{"compound": "indium niobate (InNbO4)", "space_group": "Cmmm", "method": "HSE06", "energy of formation [eV per atom]": -2.3}
{"compound": "BaAgP (barium silver phosphide)", "space_group": "P-6m2", "system": "-3% [0001] uniaxial strain", "method": "PBEsol", "energy relative to the unstrained cell [meV/atom]": 6.276, "uniaxial stress, positive in tension [GPa]": -2.618}
{"compound": "CsK4CuO2S", "space_group": "P4/mmm", "system": "constrained to the RbK4CuO2S lattice", "method": "GW (G₀W₀@PBEsol)", "calculated smallest direct gap [eV]": 2.703}
{"compound": "TiAg", "space_group": "Pmma", "system": "+1.2% biaxial strain in the (010) plane", "method": "HSE06", "net moment [μB per atom]": 0.7}
{"compound": "PtPdAgAl", "space_group": "P4mm", "method": "LDA", "density of states within about 0.2 eV of the Fermi level [states/eV per atom]": 0.251, "mean Fermi velocity [10⁵ m/s]": 9.901}
{"compound": "Hf3Se4Te2", "space_group": "P-3m1", "method": "HSE06+D3(BJ)", "volume [Å³ per atom]": 25}
{"compound": "Ba2CdF6", "space_group": "Immm", "method": "r²SCAN", "static permittivity": 11}
{"compound": "LaCoCu2 intermetallic", "space_group": "R3m", "method": "PET-OMat-S (machine-learned potential)", "shear modulus (Hill average) [GPa]": 25.33, "Young's modulus (Hill average) [GPa]": 68.39, "elastic constant C11 [GPa]": 136.1, "elastic constant C12 [GPa]": 52.62, "elastic constant C13 [GPa]": 45.58, "elastic constant C33 [GPa]": 123.9}
{"compound": "HfZrN2O", "space_group": "I4mm", "system": "P = 6 GPa", "method": "r²SCAN", "lowest optical phonon at the zone centre (negative if imaginary) [cm⁻¹]": 146.2}
{"compound": "CaCu2Sn2 intermetallic", "space_group": "C2/m", "system": "constrained to the SrCu2Sn2 lattice", "method": "HSEsol+SOC", "calculated band gap [eV]": 0.0}
{"compound": "TiGeO4", "space_group": "Cmmm", "system": "P = 10 GPa", "method": "r²SCAN", "lattice constant a [Å]": 6.293, "lattice constant b [Å]": 6.328, "lattice constant c [Å]": 2.879, "density [g/cm³]": 5.344, "mean distance to the nearest neighbour [Å]": 1.886, "shortest distance from O to its first shell of neighbours [Å]": 1.878}
{"compound": "Ti3Pd5 intermetallic", "space_group": "P4/mmm", "system": "biaxial ε∥ = +1.6%, (110) plane", "method": "optB88-vdW", "calculated band gap [eV]": 0.0}
{"compound": "Li3VTe4", "space_group": "P-43m", "method": "r²SCAN", "lowest optical phonon at the zone centre (negative if imaginary) [cm⁻¹]": 27.63}
{"compound": "Hf4InPtN2 (hafnium indium platinum nitride)", "space_group": "P-6m2", "method": "r²SCAN+SOC", "volume [Å³ per atom]": 16}
{"compound": "CaSnO2S", "space_group": "P4mm", "method": "MACE-MPA-0 (machine-learned potential)", "elastic constant C44 [GPa]": 24.95, "Poisson's ratio (Hill average)": 0.285, "longitudinal speed of sound in a polycrystal [km/s]": 5.511, "transverse speed of sound in a polycrystal [km/s]": 3.023, "elastic Debye temperature [K]": 387.1}
{"compound": "In3Al2As2P3", "space_group": "Imm2", "method": "HSE06", "calculated smallest direct gap [eV]": 1.613}
{"compound": "Sc2TiSiC", "space_group": "P4/mmm", "method": "r²SCAN", "energy of formation [eV per atom]": -0.7}
{"compound": "ScZrN (scandium zirconium nitride)", "space_group": "P-6m2", "system": "biaxial ε∥ = +0.75%, (11-20) plane", "method": "PBEsol", "volume [Å³ per atom]": 16}
{"compound": "NaTbO2 (sodium terbium oxide)", "space_group": "I41/amd", "system": "+1% biaxial strain parallel to (001), zero out-of-plane strain", "method": "r²SCAN", "largest spin moment on one atom [μB]": 5.884, "energy relative to the unstrained cell [meV/atom]": 2.670, "mean in-plane stress, positive in tension [GPa]": 3.018}
{"compound": "La4CuIn intermetallic", "space_group": "P4/mmm", "method": "HSE06", "remark": "doubtful: it relaxed to a cell whose proportions differ from the given one's by over 8%", "calculated band gap [eV]": 0.0}
{"compound": "MoTlOCl4", "space_group": "C2", "system": "biaxial ε∥ = -0.75%, (100) plane", "method": "rVV10", "volume [Å³ per atom]": 24}
{"compound": "Ta3NbV2C6", "space_group": "P4mm", "method": "PBEsol", "remark": "without LO-TO splitting", "top optical phonon [cm⁻¹]": 737}
{"compound": "ordered In0.75Al0.25Sb", "space_group": "P3m1", "method": "PET-OMAD-S (machine-learned potential)", "mean lattice thermal conductivity at 300 K [W/(m K)]": 7.171, "lattice thermal conductivity across the c axis at 300 K [W/(m K)]": 7.766, "lattice thermal conductivity along the c axis at 300 K [W/(m K)]": 5.980, "mean lattice thermal conductivity at 300 K with a single isotope of each element [W/(m K)]": 7.209}
{"compound": "Zr3C2 (zirconium carbide)", "space_group": "C2/m", "system": "constrained to the Ti3C2 lattice", "method": "r²SCAN", "mean distance to the nearest neighbour [Å]": 2.152, "mean distance from the Zr site to its 4 nearest neighbours [Å]": 2.161}